hafnium oxide (HfO<sub>2</sub>) (Pca2<sub>1</sub>, #29), F<sub>O</sub>-La<sub>Hf</sub>, charge +1, spin 1/2, on the O site with 3 Hf at a mean 2.10 Å, about C1 symmetry, nucleus: O with 1 O at 2.07 Å and 4 Hf at 2.19 to 2.33 Å, 2.07 Å from the atom with the most spin by r2SCAN on HSE06 geometries (remark: a lower, rearranged state exists; the electron may be partly the host's own) => nuclear quadrupole coupling constant of ¹⁷O -5.90 MHz, Voronoi spin population of the atom 0.382 electrons
beta-gallium oxide, Ca<sub>Ga</sub>-Fe<sub>Ga</sub>, charge -1, spin 5/2, on the Ga site with 6 O at a mean 2.00 Å and the Ga site with 6 O at a mean 2.00 Å, about C1 symmetry, nucleus: O with 3 Ga at 1.85 to 2.11 Å and 1 Fe at 2.08 Å, 2.08 Å from the atom with the most spin by r2SCAN on HSE06 geometries => nuclear quadrupole coupling constant of ¹⁷O -2.78 MHz, Voronoi spin population of the atom 0.089 electrons